Formula, Case, Theory, Remark, "Minimum activation energy over directions, referenced to bulk diffusion [eV]"
Si self-diffusion along the Σ7 (321)[-111] symmetric tilt grain boundary in diamond-cubic Si, charge 0, DD-PBE0, not checked against measurements; not relaxed in its magnetic state, -1.26